{"formula": "CoSi2", "sg": "Fm-3m", "case": "fluorite lattice, [100] tensile loading under constant 8 GPa hydrostatic confinement, all other strains free to relax, stress and strain as increments from the hydrostatic preload", "xc": "r2SCAN meta-GGA", "remark": "run without spin, though a magnetic state lies lower at the highest stress; past the first instability in r2SCAN", "enthalpy per atom at 45% tensile strain relative to zero strain [meV per atom]": 740.5, "enthalpy per atom at 47.5% tensile strain relative to zero strain [meV per atom]": 813.4, "enthalpy per atom at 50% tensile strain relative to zero strain [meV per atom]": 887.5, "enthalpy per atom at 52.5% tensile strain relative to zero strain [meV per atom]": 962.7, "enthalpy per atom at 55% tensile strain relative to zero strain [meV per atom]": 1038.6, "enthalpy per atom at 57.5% tensile strain relative to zero strain [meV per atom]": 1114.8}
{"formula": "C", "sg": "Fd-3m", "case": "under a constant hydrostatic pressure of 4 GPa, in shear on (111) along [11-2], other stresses relaxed, stress and strain counted from the hydrostatic state", "xc": "r2SCAN meta-GGA", "ΔH_strain at 21% shear strain [meV per atom]": 349.5, "ΔH_strain at 24.5% shear strain [meV per atom]": 458.3, "ΔH_strain at 28% shear strain [meV per atom]": 574.3, "ΔH_strain at 31.5% shear strain [meV per atom]": 692.5, "ΔH_strain at 33.2% shear strain [meV per atom]": 748.1}
{"formula": "Cu", "sg": "Fm-3m", "case": "tensile axis [100], superimposed isotropic tension held at 2 GPa, remaining stresses relaxed, with the hydrostatically expanded crystal as the stress and strain reference", "xc": "r2SCAN meta-GGA", "remark": "past the first instability in r2SCAN", "enthalpy per atom at 37.5% tensile strain relative to zero strain [meV per atom]": 401.1, "enthalpy per atom at 40% tensile strain relative to zero strain [meV per atom]": 441.7, "enthalpy per atom at 42.5% tensile strain relative to zero strain [meV per atom]": 481.6}
{"formula": "Ru", "sg": "P6_3/mmc", "case": "tensile axis [0001], superimposed isotropic tension held at 2 GPa, remaining stresses relaxed, with the hydrostatically expanded crystal as the stress and strain reference", "xc": "r2SCAN meta-GGA", "remark": "past the first instability in r2SCAN", "enthalpy per atom at 7.5% tensile strain relative to zero strain [meV per atom]": 117.4, "enthalpy per atom at 10% tensile strain relative to zero strain [meV per atom]": 197.5, "enthalpy per atom at 12.5% tensile strain relative to zero strain [meV per atom]": 290.9, "enthalpy per atom at 15% tensile strain relative to zero strain [meV per atom]": 392.3, "enthalpy per atom at 17.5% tensile strain relative to zero strain [meV per atom]": 496.1, "enthalpy per atom at 20% tensile strain relative to zero strain [meV per atom]": 598.4}
{"formula": "AlN", "sg": "P6_3mc", "case": "hexagonal wurtzite, uniaxial [2-1-10] tension superimposed on a constant hydrostatic tensile preload of 2 GPa, other stresses relaxed, stress and strain zeroed after preloading", "xc": "r2SCAN meta-GGA", "enthalpy per atom at 1% tensile strain relative to zero strain [meV per atom]": 1.1, "enthalpy per atom at 2.5% tensile strain relative to zero strain [meV per atom]": 6.7, "enthalpy per atom at 5% tensile strain relative to zero strain [meV per atom]": 25.7, "enthalpy per atom at 7.5% tensile strain relative to zero strain [meV per atom]": 55.2, "enthalpy per atom at 10% tensile strain relative to zero strain [meV per atom]": 93.4, "enthalpy per atom at 12.5% tensile strain relative to zero strain [meV per atom]": 138.7}
{"formula": "Ta", "sg": "Im-3m", "case": "[111] tensile test at a constant confining pressure of 8 GPa, other stresses relaxed, stress and strain measured from the hydrostatically compressed state", "xc": "r2SCAN meta-GGA", "remark": "past the first instability in r2SCAN", "enthalpy per atom at 37.5% tensile strain relative to zero strain [meV per atom]": 795.2, "enthalpy per atom at 40% tensile strain relative to zero strain [meV per atom]": 872.4}
{"formula": "GaAs", "sg": "F-43m", "case": "under a constant hydrostatic pressure of 8 GPa, in tension along [111], other stresses relaxed, stress and strain counted from the hydrostatic state", "xc": "r2SCAN meta-GGA", "enthalpy per atom at 25% tensile strain relative to zero strain [meV per atom]": 481.5}
{"formula": "TiN", "sg": "Fm-3m", "case": "under a constant hydrostatic tension of 2 GPa, in shear on (110) along [1-10], other stresses relaxed, stress and strain counted from the hydrostatic state", "xc": "r2SCAN meta-GGA", "remark": "past the first instability in r2SCAN", "ΔH_strain at 14% shear strain [meV per atom]": 123.8, "ΔH_strain at 17.5% shear strain [meV per atom]": 181.6, "ΔH_strain at 21% shear strain [meV per atom]": 241.2, "ΔH_strain at 24.5% shear strain [meV per atom]": 299.6}
{"formula": "Rh", "sg": "Fm-3m", "case": "(111)[11-2] shear with a fixed superimposed hydrostatic pressure of 8 GPa, other stresses relaxed to their hydrostatic values, stress and strain in excess of the hydrostatic preload", "xc": "r2SCAN meta-GGA", "ΔH_strain at 1.4% shear strain [meV per atom]": 1.3, "ΔH_strain at 3.5% shear strain [meV per atom]": 7.7, "ΔH_strain at 7% shear strain [meV per atom]": 29.4, "ΔH_strain at 10.5% shear strain [meV per atom]": 61.9, "ΔH_strain at 12.2% shear strain [meV per atom]": 80.7, "ΔH_strain at 14% shear strain [meV per atom]": 100.5}
{"formula": "RuAl", "sg": "Pm-3m", "case": "[111] tensile test at a constant confining pressure of 8 GPa, other stresses relaxed, stress and strain measured from the hydrostatically compressed state", "xc": "r2SCAN meta-GGA", "remark": "run without spin, though a magnetic state lies lower at the highest stress; past the first instability in r2SCAN", "enthalpy per atom at 30% tensile strain relative to zero strain [meV per atom]": 507.7}